Calculated properties

DFT-r2SCAN predicts that Na_Mg in ordered Mg0.25Zn0.75Se (P-43m, #215) (an ordered alloy) has an unpaired-spin count for q = 0 of 1 and an unpaired-spin count for q = -1 of 0.0.